Simulation summary

Task: estimate the DFT-r2SCAN result for SrAgSn4 [P21/m].
Answer: nearest neighbours (Ag–Sn) 2.86 Å, nearest neighbours (Sn–Sn) 3.00 Å and nearest neighbours (Sr–Sn) 3.43 Å